Simulation summary

Compound, Space group, Case, Method, Result, experimental value
Ga2AsSb, P3m1, at 4 GPa, r²SCAN0, calculated lowest direct band-gap energy E_dir 1.101 eV, "GaAs0.5Sb0.5 (alloy, F-43m) at ambient pressure: band gap = 0.81 eV"
InAl5P6, R3, -, PBEsol+D3(BJ), hole effective mass (harmonic mean over directions) 0.406 m₀, -